tetragonal ScZr2In (space group I4/mmm, #139)
functional: DFT-r2SCAN
net magnetic moment: 0.0 μB per atom

cubic NaSrZrSbO6 (space group F-43m, #216)
functional: DFT-r2SCAN
net magnetic moment: 0.0 μB per atom

trigonal Zr2SnO6 (space group P-31m, #162)
functional: DFT-r2SCAN
net magnetic moment: 0.0 μB per atom

cubic Ni7Al (space group Fm-3m, #225)
functional: DFT-r2SCAN
net magnetic moment: 0.5 μB per atom

ilmenite-type ZnTiO3 (space group R-3)
functional: r2SCAN+U+rVV10
net magnetic moment: 0.0 μB per atom

hexagonal TaFeB (space group P-62m, #189)
functional: DFT-r2SCAN
net magnetic moment: 0.1 μB per atom

tetragonal BaZnSbF (space group P4/nmm, #129)
functional: r2SCAN+rVV10
net magnetic moment: 0.0 μB per atom

monoclinic Cu2ZnIn2S5 (space group Cm, #8)
functional: HSE06+D3
net magnetic moment: 0.0 μB per atom